Computed values

| Compound | Space group | Functional | Remark | Relative total energy (P3m1 phase taken as zero) [meV/atom] |
|---|---|---|---|---|
| orthorhombic LaScO3 | - | LDA | - | -237.6 |
| ordered CdSe0.5Te0.5 | R3m | PBE | doubtful: it includes the strain energy of another functional's geometry | -2.63 |
| 3C-SiC | - | Tersoff (force field) | doubtful: it includes the strain energy of another functional's geometry | -1415 |
| ordered ZnS0.5Se0.5 | P-4m2 | r2SCAN | - | -4.04 |
| zinc-blende SiGe | F-43m | PBEsol | - | 0.95 |
| ZnS | P63/mmc | r2SCAN | doubtful: it includes the strain energy of another functional's geometry | 319.1 |
| ordered Mg0.75Zn0.25O | P4/mmm | PBEsol | doubtful: it includes the strain energy of another functional's geometry | -75.35 |
| AgTlSe2 | I-42d | PBEsol | - | -44.55 |